| Formula | Symmetry | Method | Magnetic moment [μB/atom] |
|---|---|---|---|
| Ge5 S1 Te4 | R3m | r2SCAN+D4 | 0.0 |
| Ag1 Po2 | Pa-3 | DFT (r2SCAN) | 0.0 |
| B2O3-I | - | hybrid DFT (HSE06) | 0.0 |
| Sr(OH)2 | P-3m1 | optB86b-vdW | 0.0 |